- YInP<sub>2</sub> (P3m1, No. 156): r2SCAN+rVV10 theoretical density 4.47 g cm⁻³, ΔE vs. competing phases 234 meV/atom, cohesive energy per atom 4.41 eV atom⁻¹
- Si<sub>3</sub>O<sub>5</sub>S (C2/m, No. 12): r2SCAN+rVV10 theoretical density 1.86 g cm⁻³, ΔE vs. competing phases 92 meV/atom, cohesive energy per atom 6.11 eV atom⁻¹
- PdSeO<sub>4</sub> (C2/c, No. 15): r2SCAN+rVV10 theoretical density 4.92 g cm⁻³, ΔE vs. competing phases 96 meV/atom, cohesive energy per atom 3.67 eV atom⁻¹
- Ba2Hf6N9 (P-1), no spin: r²SCAN theoretical density 9.73 g cm⁻³, cohesive energy per atom 6.79 eV atom⁻¹, density of states at the Fermi level 0.17 per eV per atom
- Ca<sub>4</sub>Si<sub>3</sub>B<sub>21</sub> (Cmmm, No. 65): r²SCAN theoretical density 2.46 g cm⁻³, ΔE vs. competing phases 23 meV/atom, cohesive energy per atom 5.86 eV atom⁻¹, density of states at the Fermi level 0.07 per eV per atom
- NiTa2O6 (Pbcn): r2SCAN+U theoretical density 8.54 g cm⁻³, ΔE vs. competing phases 9 meV/atom
- TaReO<sub>6</sub> (Pc, No. 7): r²SCAN theoretical density 7.06 g cm⁻³, ΔE vs. competing phases 48 meV/atom, cohesive energy per atom 6.29 eV atom⁻¹
- Cs<sub>2</sub>Sc<sub>9</sub>Te<sub>12</sub> (P-31m, No. 162): r²SCAN theoretical density 4.94 g cm⁻³, ΔE vs. competing phases 4 meV/atom, cohesive energy per atom 4.25 eV atom⁻¹, density of states at the Fermi level 0.23 per eV per atom
- Ca<sub>3</sub>Ag<sub>2</sub>Sn<sub>2</sub>P<sub>4</sub> (P-3m1, No. 164): r2SCAN+rVV10 theoretical density 4.49 g cm⁻³, ΔE vs. competing phases 67 meV/atom, cohesive energy per atom 3.79 eV atom⁻¹, density of states at the Fermi level 0.11 per eV per atom
- Ta<sub>5</sub>SeS (I4mm, No. 107): r2SCAN+rVV10 theoretical density 13.54 g cm⁻³, cohesive energy per atom 7.31 eV atom⁻¹, density of states at the Fermi level 0.525 per eV per atom
- Ag<sub>7</sub>(SeO<sub>4</sub>)<sub>4</sub> (Pm, No. 6): r²SCAN theoretical density 5.59 g cm⁻³, ΔE vs. competing phases 24 meV/atom, cohesive energy per atom 3.31 eV atom⁻¹, density of states at the Fermi level 0.17 per eV per atom
- ThBi (P4/nmm, No. 129): optB86b-vdW theoretical density 11.00 g cm⁻³, ΔE vs. competing phases 55 meV/atom, density of states at the Fermi level 0.76 per eV per atom
- monoclinic V$_6$RuZnCu$_5$O$_{23}$ (P2$_1$): r2SCAN+U+rVV10 theoretical density 4.64 g cm⁻³, ΔE vs. competing phases 117 meV/atom
- Y3Pt2Ga9 (Immm): r²SCAN theoretical density 8.33 g cm⁻³, ΔE vs. competing phases 11 meV/atom, cohesive energy per atom 4.28 eV atom⁻¹, density of states at the Fermi level 0.28 per eV per atom
- Tm<sub>3</sub>AsSe<sub>2</sub> (Immm, No. 71): r²SCAN theoretical density 8.97 g cm⁻³, ΔE vs. competing phases -2 meV/atom, density of states at the Fermi level 0.36 per eV per atom
- MgWN<sub>2</sub> (R3m, No. 160): r2SCAN+rVV10 theoretical density 10.08 g cm⁻³, ΔE vs. competing phases 41 meV/atom, cohesive energy per atom 6.05 eV atom⁻¹
- LuIn<sub>3</sub>Se<sub>6</sub> (R3, No. 146), non-spin-polarized: r2SCAN+rVV10 theoretical density 6.36 g cm⁻³, cohesive energy per atom 3.84 eV atom⁻¹
- LiCa<sub>6</sub>Nb<sub>16</sub>O<sub>32</sub> (P2, No. 3): r²SCAN theoretical density 5.42 g cm⁻³, ΔE vs. competing phases 65 meV/atom, cohesive energy per atom 6.60 eV atom⁻¹, density of states at the Fermi level 0.11 per eV per atom
- Zn<sub>11</sub>Se<sub>10</sub>Cl<sub>2</sub> (P-4m2, No. 115): r2SCAN+rVV10 theoretical density 5.05 g cm⁻³, ΔE vs. competing phases 7 meV/atom, cohesive energy per atom 2.99 eV atom⁻¹
- Cs3ErAs2 (Ibam): r²SCAN theoretical density 4.60 g cm⁻³, ΔE vs. competing phases -5 meV/atom
- MnNi (I4<sub>1</sub>/amd, No. 141): r²SCAN theoretical density 7.94 g cm⁻³, ΔE vs. competing phases 81 meV/atom, cohesive energy per atom 4.15 eV atom⁻¹, density of states at the Fermi level 0.46 per eV per atom
- Hf<sub>2</sub>Te (P4/nmm, No. 129): rev-vdW-DF2 theoretical density 11.30 g cm⁻³, ΔE vs. competing phases 14 meV/atom, density of states at the Fermi level 0.55 per eV per atom
- La<sub>2</sub>Hf<sub>3</sub>N<sub>6</sub> (C2/m, No. 12): r²SCAN theoretical density 9.01 g cm⁻³, ΔE vs. competing phases 95 meV/atom, cohesive energy per atom 6.79 eV atom⁻¹
- Zr<sub>4</sub>TlC<sub>3</sub>Sb (R3m, No. 160): r²SCAN theoretical density 7.86 g cm⁻³, ΔE vs. competing phases 62 meV/atom, cohesive energy per atom 6.37 eV atom⁻¹, density of states at the Fermi level 0.29 per eV per atom
- MgB12C2 (Imma): r2SCAN+rVV10 theoretical density 2.73 g cm⁻³, ΔE vs. competing phases -40 meV/atom, cohesive energy per atom 6.39 eV atom⁻¹
- TaW<sub>3</sub>Ir<sub>4</sub>Pt<sub>4</sub> (C2/m, No. 12): r²SCAN theoretical density 20.93 g cm⁻³, cohesive energy per atom 7.31 eV atom⁻¹, density of states at the Fermi level 0.599 per eV per atom
- Sc<sub>4</sub>P<sub>3</sub> (I4/mmm, No. 139): r²SCAN theoretical density 3.14 g cm⁻³, ΔE vs. competing phases 84 meV/atom, cohesive energy per atom 5.17 eV atom⁻¹, density of states at the Fermi level 0.37 per eV per atom
- Ba<sub>2</sub>CaO<sub>2</sub>I<sub>2</sub> (I4/mmm, No. 139): r2SCAN+rVV10 theoretical density 5.32 g cm⁻³, ΔE vs. competing phases 70 meV/atom, cohesive energy per atom 4.84 eV atom⁻¹
- Mg15Ti16RuO48 (R3): r²SCAN theoretical density 4.07 g cm⁻³, ΔE vs. competing phases 31 meV/atom, cohesive energy per atom 6.20 eV atom⁻¹
- Ta<sub>2</sub>NiS<sub>6</sub> (Cmc2<sub>1</sub>, No. 36): r2SCAN+rVV10 theoretical density 5.87 g cm⁻³, ΔE vs. competing phases -2 meV/atom, cohesive energy per atom 5.43 eV atom⁻¹, density of states at the Fermi level 0.12 per eV per atom
- Ag15Cd4O20 (R3c): r²SCAN theoretical density 7.57 g cm⁻³, ΔE vs. competing phases 19 meV/atom, cohesive energy per atom 3.03 eV atom⁻¹, density of states at the Fermi level 0.35 per eV per atom
- CeGeO4 (I41/a): r²SCAN theoretical density 6.35 g cm⁻³, ΔE vs. competing phases 26 meV/atom, cohesive energy per atom 5.94 eV atom⁻¹